K2MnV2O7 (P-421m)
functional: r2SCAN+U
magnetization M: 0.0 μB/atom

hexagonal GeO2
functional: r2SCAN
magnetization M: 0.0 μB/atom

Cs6Cu2Si2Te7Se (Pm)
functional: DD-r2SCANH with spin-orbit coupling
E_g^dir − E_g (DD-r2SCANH): 0.00 eV

wurtzite LaN (P63mc), (11-20) surface
functional: r2SCAN
E_surf: 0.8 J m⁻²